1. 4H-carborundum, substitutional Mg on the Si site complexed with F at an interstitial site ($\mathrm{Mg_{Si}}$–$\mathrm{F_{i}}$), 4H polytype, charge 0, spin 1/2, on the quasi-cubic site of Si, about Cs symmetry, nucleus: Si with 4 C at 1.85 to 1.90 Å, 1.85 Å from the atom with the most spin, mean of 2 alike: HSE (remark: the isotropic part lacks core polarization) isotropic ²⁹Si hyperfine coupling a 28.7 MHz, axial ²⁹Si hyperfine coupling b (A∥ = a + 2b) -0.49 MHz
2. diamond cubic elemental silicon, substitutional Ga atom complexed with Mn at an interstitial site ($\mathrm{Ga_{Si}}$–$\mathrm{Mn_{i}}$), charge 0, spin 2, about Cs symmetry, nucleus: Si with 3 Si at 2.35 to 2.39 Å, 1 Ga at 2.47 Å and 1 Mn at 2.70 Å, 2.7 Å from the atom with the most spin, mean of 2 alike: DD-PBE0 on HSE06 geometries (remark: the isotropic part lacks core polarization) isotropic ²⁹Si hyperfine coupling a -5.92 MHz, axial ²⁹Si hyperfine coupling b (A∥ = a + 2b) -2.17 MHz